Formula  Space group  Case  Theory  Remark  Result
tantalum arsenide TaAs  P6<sub>3</sub>/mmc, No. 194  -  GGA-PBEsol  doubtful  average electron speed at the Fermi level 3.895 10⁵ m/s
Ge  P6<sub>3</sub>/mmc, No. 194  -  GGA-PBEsol  doubtful  average electron speed at the Fermi level 12.45 10⁵ m/s
copper thallium oxide CuTlO<sub>2</sub>  P4/mmm, No. 123  under a pressure of 12 GPa, starting symmetry P4/mmm  PW91  -  average electron speed at the Fermi level 5.578 10⁵ m/s
LiGa<sub>3</sub> intermetallic  Pm-3m, No. 221  -  PBEsol+D3(BJ)  doubtful  average electron speed at the Fermi level 13.23 10⁵ m/s
CoMn intermetallic  R-3m, No. 166  -  WC  -  average electron speed at the Fermi level 3.197 10⁵ m/s
LaFeZn<sub>2</sub> intermetallic  P4/mmm, No. 123  -  WC  not the ground state  average electron speed at the Fermi level 2.411 10⁵ m/s; spin polarisation near the Fermi level -48.03 %; largest single-site spin moment (m<sub>max</sub>) 2.354 Bohr magnetons
L12 PdFe3  Pm-3m  -  r2SCAN+rVV10  doubtful  average electron speed at the Fermi level 3.080 10⁵ m/s
Al  Fm-3m, No. 225  -  r2SCAN meta-GGA  doubtful  average electron speed at the Fermi level 14.84 10⁵ m/s
MnPdPtNi  Pmmm  on the lattice of MnCoPtNi  GGA-PBE  -  average electron speed at the Fermi level 3.105 10⁵ m/s; largest single-site spin moment (m<sub>max</sub>) 3.415 Bohr magnetons; isotropically averaged Drude plasma energy 5.835 eV; orientationally averaged ρλ figure of merit 7.449 10⁻¹⁶ Ω m²
GdBi intermetallic  Fm-3m, No. 225  (111) in-plane biaxial strain of -1.6%  DFT-LDA  -  average electron speed at the Fermi level 7.149 10⁵ m/s; largest single-site spin moment (m<sub>max</sub>) 7.038 Bohr magnetons
rock-salt NiH  -  -  r2SCAN meta-GGA  -  average electron speed at the Fermi level 4.462 10⁵ m/s; Hill shear modulus 73.50 GPa; E<sub>VRH</sub> 198.4 GPa; c<sub>11</sub> 301.6 GPa; c<sub>12</sub> 179.0 GPa; c<sub>44</sub> 83.00 GPa
LuIn3  Pm-3m  -  PBE+SOC  doubtful  average electron speed at the Fermi level 7.029 10⁵ m/s